Simulation summary

Q: What does r2SCAN+rVV10 give for MoCl5 adsorbed on a full inhibitor layer of aniline (bound by aniline + OH* → C6H6N* + H2O; 2.3 per nm²) on hydroxylated m-ZrO2(-111), bridging OH coverage 4.5 nm⁻² (supercell area of 1.33 nm²)?
A: The shortest distance from the molecule's Cl to the surface's Zr is 2.64 Å, the shortest distance from the molecule's Mo to an inhibitor's N is 2.17 Å, the height of the precursor's Mo above the undisturbed layer's top heavy atom is -0.5 Å and the net Bader charge of the adsorbed molecule is -1.01 e.